- triclinic H2InIBr4 [P1, No. 1]: PBEsol+D3(BJ) average electron effective mass 0.56 m₀
- tetragonal SrHgF4 [P4/mmm, No. 123]: HSE06+BSE binding energy of the lowest Q = 0 exciton 1.384 eV, reflectance at 589 nm 7.052 %, real part of the complex refractive index at 589 nm 1.723
- monoclinic Sr2CaPt3Si6 [C2/m, No. 12]: SevenNet-0 (machine-learned potential) atomic volume 20 Å^3/atom
- monoclinic MgSbSeSI [C2/m, No. 12]: DD-r²SCANH computed band-gap energy 2.1 eV
- orthorhombic Cd2Gd2NiPtGe4 [C222, No. 21]: SevenNet-l3i5 (machine-learned potential) incompressibility 95 GPa
- rhombohedral ReB3 [R-3m, No. 166]: LDA ΔH_f -0.1 eV per atom
- rhombohedral Ga3B2NAs4 [R3m, No. 160]: r²SCAN atomic volume 17 Å^3/atom
- tetragonal Sc2WMo [P4mm, No. 99]: r²SCAN-L density of electronic states g(E) within roughly 0.2 eV on either side of the Fermi level 0.772 states/eV per atom, Fermi-surface average of v_F 3.242 10⁵ m/s
- MgIn2GeN4 [I-42m], -1% biaxial strain in the (100) plane: GGA-PBEsol (remark: without LO-TO splitting) highest Γ-point phonon frequency 684 cm⁻¹
- orthorhombic SiGe3 [Imm2, No. 44]: GGA-PBEsol atomic volume 22 Å^3/atom
- trigonal MgRh2ZnGa2 [P-3m1, No. 164]: r²SCAN atomic volume 14 Å^3/atom
- tetragonal Sc3S4 [I4/mmm, No. 139]: r²SCAN ΔH_f -2.2 eV per atom
- orthorhombic In2AlBAs4 [Amm2, No. 38]: HSE computed band-gap energy 0.2 eV
- tetragonal ZrZn2Si [P4/mmm, No. 123]: r²SCAN+D3(BJ)-ATM resistivity–mean free path product in the basal plane 13.02 10⁻¹⁶ Ω m², ρλ along the c-axis 17.03 10⁻¹⁶ Ω m²
- orthorhombic In4GaP5 [Imm2, No. 44]: PET-OMAD-S+D3(BJ) (machine-learned potential) ΔH_f -0.2 eV per atom
- tetragonal LaPdSi [I41md, No. 109]: HSE ΔH_f -1.1 eV per atom